Computed values

Cs$_6$Fe$_2$O$_5$ (#8)
functional: r2SCAN+U+rVV10
C44: 9.2 GPa
C55: 9.4 GPa
C66: 13.9 GPa
C15: 11.0 GPa
C25: -1.5 GPa
C35: 2.3 GPa

HfNi6Ge4 (P-6m2)
functional: r2SCAN
C11: 248 GPa
C12: 150 GPa
C13: 140 GPa
C33: 271 GPa
C44: 76.8 GPa

LiMnO(AsO$_4$) (#2)
functional: r2SCAN+U
C11: 204 GPa
C12: 55.8 GPa
C13: 51.0 GPa
C22: 200 GPa
C23: 74.8 GPa
C33: 252 GPa

Ca$_2$AuAs (#38)
functional: r2SCAN+rVV10
C44: 12.4 GPa
C55: 37.7 GPa
C66: 40.7 GPa

Ba$_2$GeSi$_3$O$_{10}$ (#4)
functional: r2SCAN
C46: -0.2 GPa

KDy(CO$_3$)$_2$ (#15)
functional: r2SCAN
C46: 4.9 GPa

YNi4As2 (P42/mnm)
functional: r2SCAN
C11: 223 GPa
C12: 118 GPa
C13: 126 GPa
C33: 261 GPa
C44: 80.8 GPa
C66: 78.6 GPa

Mo2CrPd8 (C2/m)
functional: r2SCAN
C46: 0.1 GPa

V$_2$Co$_9$Al (#123)
functional: r2SCAN
C11: 244 GPa
C12: 171 GPa
C13: 182 GPa
C33: 221 GPa
C44: 165 GPa
C66: 156 GPa

Y$_2$NiPtO$_6$ (#14)
functional: r2SCAN+U
C46: -4.2 GPa

YMg$_2$Rh$_3$ (#164)
functional: r2SCAN
C11: 195 GPa
C12: 85.1 GPa
C13: 83.0 GPa
C33: 195 GPa
C44: 51.3 GPa
C14: 5.4 GPa

Sc5SeS4 (Immm)
functional: r2SCAN
C11: 174 GPa
C12: 31.5 GPa
C13: 102 GPa
C22: 242 GPa
C23: 32.1 GPa
C33: 175 GPa